Computed values

formula & case & functional & remark & ⁶⁷Zn NMR quadrupolar coupling parameter C_Q [MHz] & η (EFG) \\
\hline
amorphous InGaZnO4 (a-InGaZnO4) & Zn atom (neighbours O at 1.91, 2.01 and 2.03 Å; H at 1.67 Å; nearest metal Zn at 2.98 Å; 1.67 Å from the defect) at interstitial H (charge -1; as H on metal; nearest metals Zn at 1.7 Å, Zn at 1.7 Å, Zn at 2.6 Å, Zn at 2.8 Å and Zn at 3.3 Å) & HSE06 on r2SCAN geometries & such values missed their lab check; a learned potential made the glass; usually not the lowest form at this charge; includes a lasting rearrangement of the glass; the sign means little, as η is near 1 & 19.8 & 0.94 \\